First-principles data

alpha-quartz silica, Zr_Si–Vac_O, net spin 0 μB at charge +2 and 1 μB at charge +1, in a metastable form at charge +1 by DD-r2SCAN (remark: it has rearranged away from the named sites; one charge is never the lowest (negative U); an unsure charge correction; other motions may carry the capture; one vibration describes it poorly; such barriers missed their lab check, and real ones can be far lower) => electron capture barrier from Marcus theory (initial charge state +2) 1.08 eV
monoclinic zirconia, Sr_Zr, net spin 2 μB at charge +2 and 1 μB at charge +1, in a metastable form at charge +1 by HISS (remark: the same atoms are lower as another defect; from an extrapolated curve; such barriers missed their lab check, and real ones can be far lower) => electron capture barrier from Marcus theory (initial charge state +2) 2.43 eV
rutile TiO2 [P42/mnm], Au on Ti's site, net spin 1 μB at charge -2 and 0 μB at charge -3, in a metastable form at charge -2 by DFT-HSE06 (remark: depends on the cell's size; the host also self-traps holes; a lower state was found; such barriers missed their lab check, and real ones can be far lower) => Marcus activation energy for hole capture by the defect in charge state -3 1.11 eV
monoclinic gallium oxide, Au_Ga, on the Ga site with 6 O neighbours at a mean 2.00 Å, net spin 1 μB at charge -1 and 0 μB at charge -2 by DFT-r2SCAN (remark: it has rearranged away from the named sites; one vibration describes it poorly; the host also self-traps holes; from an extrapolated curve; such barriers missed their lab check, and real ones can be far lower) => Marcus activation energy for hole capture by the defect in charge state -2 0.21 eV
4H-silicon carbide [P6_3mc], B_Si–Mg_Si, on the quasi-cubic site of Si and the quasi-cubic site of Si, net spin 2 μB at charge -1 and 1 μB at charge -2 by HISS (remark: the spin is unsure; such barriers missed their lab check, and real ones can be far lower) => electron capture barrier from Marcus theory (initial charge state -1) 2.06 eV, Marcus activation energy for hole capture by the defect in charge state -2 0.40 eV
zinc-blende GaP [F-43m], P on Ga's site, net spin 0 μB at charge 0 and 1 μB at charge -1 by DFT-r2SCAN (remark: other motions may carry the capture; such barriers missed their lab check, and real ones can be far lower) => Marcus activation energy for hole capture by the defect in charge state -1 1.71 eV
diamond cubic silicon [Fd-3m], Au_Si–Ge_Si, net spin 2 μB at charge +1 and 3 μB at charge 0 by DFT-HSE06 (remark: the spin is unsure; such barriers missed their lab check, and real ones can be far lower) => electron capture barrier from Marcus theory (initial charge state +1) 1.61 eV, Marcus activation energy for hole capture by the defect in charge state 0 0.06 eV
HZO [Pc], C_O–H_i, on the O site with 2 Hf + 2 Zr neighbours at a mean 2.19 Å, net spin 1 μB at charge -2 and 0 μB at charge -3, in a metastable form at charge -2 by DFT-HSE06 (remark: one charge is never the lowest (negative U); the host also self-traps holes; such barriers missed their lab check, and real ones can be far lower) => Marcus activation energy for hole capture by the defect in charge state -3 1.01 eV
wurtzite gallium nitride [P6_3mc], Cd_Ga–Mg_Ga, net spin 2 μB at charge 0 and 1 μB at charge -1 by HISS (remark: such barriers missed their lab check, and real ones can be far lower) => Marcus activation energy for hole capture by the defect in charge state -1 0.00 eV
tetragonal strontium titanate [I4/mcm], Au_Ti, net spin 0 μB at charge +1 and 1 μB at charge 0 by HISS (remark: one charge is never the lowest (negative U); the carrier changes its orbital on the way; depends on the cell's size; may include a distortion of the host itself; such barriers missed their lab check, and real ones can be far lower) => electron capture barrier from Marcus theory (initial charge state +1) 0.01 eV, classical thermal barrier for hole capture from the 1D configuration-coordinate model, starting charge state 0 0.14 eV, Marcus activation energy for hole capture by the defect in charge state 0 0.11 eV